{"compound": "Si26Ge7.3O66.7 glass", "method": "r2SCAN with HSE06's shift", "remark": "a learned potential made the glass", "calculated optical band gap (Tauc) [eV]": 6.157, "n (λ = 633 nm)": 1.505}